* one Al atom on defect-free freestanding single-layer 1H-WSe₂: r²SCAN+rVV10 (remark: this method missed its lab check) binding energy (at its deepest site, against the free atom, positive if bound) 0.95 eV, energy relative to the free atom (at the transition state for passing through) 1.34 eV, energy relative to bulk Al (at its deepest site) 2.78 eV, energy relative to bulk Al (at the transition state for passing through) 5.07 eV
* gas-phase dissociation SnH2(OH)⁺ → SnH2⁺ (as loosely held pieces) + OH: ωB97M-V//ωB97X-D3(BJ) (remark: not checked against measurements) dissociation energy at 0 K 2.98 eV